{"compound": "Sc₂Se₂Te", "space_group": "No. 71", "method": "TM", "mean electron effective mass [electron masses]": 0.58}
{"compound": "InGaS₂Se", "space_group": "No. 8", "method": "r2SCAN+SOC", "mean electron effective mass [electron masses]": 0.21}
{"compound": "Rb2PdCl3I", "space_group": "Amm2", "method": "DFT (r2SCAN)", "mean electron effective mass [electron masses]": 0.90}
{"compound": "Na₂BaSiSe₄", "space_group": "No. 121", "method": "AM05", "mean electron effective mass [electron masses]": 0.23}
{"compound": "Cu3AgCd2Si2Te8", "space_group": "C2", "method": "DFT (PBEsol)", "mean electron effective mass [electron masses]": 0.05}
{"compound": "ordered In₀.₂Al₀.₈Sb", "space_group": "No. 119", "method": "MGGAC", "remark": "doubtful", "mean electron effective mass [electron masses]": 0.33}
{"compound": "ordered PtS₁.₅Se₀.₅", "space_group": "No. 12", "system": "2D sheet, 2L", "method": "rev-vdW-DF2", "mean electron effective mass [electron masses]": 0.49}
{"compound": "ordered Cd₀.₅Hg₀.₅BeTe₂", "space_group": "No. 121", "method": "DFT (PBEsol)", "mean electron effective mass [electron masses]": 0.26}
{"compound": "Mg₃ZnCd₂S₃Se₃", "space_group": "No. 8", "method": "DFT (r2SCAN)", "mean electron effective mass [electron masses]": 0.20}
{"compound": "LuScC₃N₆", "space_group": "No. 146", "method": "DFT (PBEsol)", "remark": "doubtful", "mean electron effective mass [electron masses]": 1.68}
{"compound": "SrCaZnN2", "space_group": "I4mm", "method": "DFT (r2SCAN)", "mean electron effective mass [electron masses]": 0.38}
{"compound": "Y₇ScO₁₂ (yttrium scandium oxide)", "space_group": "No. 6", "method": "DFT (LDA)", "mean electron effective mass [electron masses]": 0.72}
{"compound": "ZnSiP2", "space_group": "C2", "method": "hybrid DFT (HSE06)", "mean electron effective mass [electron masses]": 0.48, "experimental value": "ZnSiP2 (I-42d): electron mass 0.4 m_e (single crystal)"}
{"compound": "ordered In₀.₈Al₀.₂P", "space_group": "No. 119", "method": "HSEsol", "mean electron effective mass [electron masses]": 0.11}
{"compound": "SnWMoS6", "space_group": "Cm", "method": "rVV10", "remark": "doubtful: the gap is so narrow that the bands may be inverted", "mean electron effective mass [electron masses]": 0.81}
{"compound": "ordered AlAs₀.₄Sb₀.₆", "space_group": "No. 8", "method": "rev-vdW-DF2", "mean electron effective mass [electron masses]": 0.36}
{"compound": "SrNiTeO6", "space_group": "P312", "method": "PBEsol+U", "mean electron effective mass [electron masses]": 2.12}
{"compound": "AlGaGe₂O₇", "space_group": "No. 9", "method": "DFT (PBEsol)", "mean electron effective mass [electron masses]": 0.34}
{"compound": "Y2TeSe2", "space_group": "C2/m", "method": "DFT (LDA)", "remark": "doubtful: the gap is so narrow that the bands may be inverted", "mean electron effective mass [electron masses]": 0.28}
{"compound": "ordered Sr₀.₅Ca₀.₅Y₂O₄", "space_group": "No. 216", "method": "LAK", "mean electron effective mass [electron masses]": 0.47}
{"compound": "KNa₂P (potassium sodium phosphide)", "space_group": "No. 225", "method": "DFT (PBEsol)", "mean electron effective mass [electron masses]": 0.12}
{"compound": "tolovkite (IrSbS)", "space_group": "No. 198", "method": "TASK", "mean electron effective mass [electron masses]": 1.09}
{"compound": "BSe", "space_group": "Fmm2", "system": "sheet, 4 layers", "method": "HSE06+D3", "remark": "doubtful", "mean electron effective mass [electron masses]": 0.30}
{"compound": "Rb2AgCl7", "space_group": "C2/m", "method": "r2SCAN+rVV10", "mean electron effective mass [electron masses]": 0.81}